First-principles data

- As2O3 (R3m, #160), -2% strain applied along the [1-100] axis: HSE06+BSE lowest direct exciton binding energy 0.666 eV, spectral position of the lowest-energy bright exciton 4.054 eV, BSE refractive index at 589 nm 2.013; vs experiment: unstrained As2O3 (claudetite): refractive index 1.92 (at 589 nm, anisotropic crystal)
- SrNi2Ge2 (I4/mmm, #139): HSE06 volume per atom 18.0 Å3/atom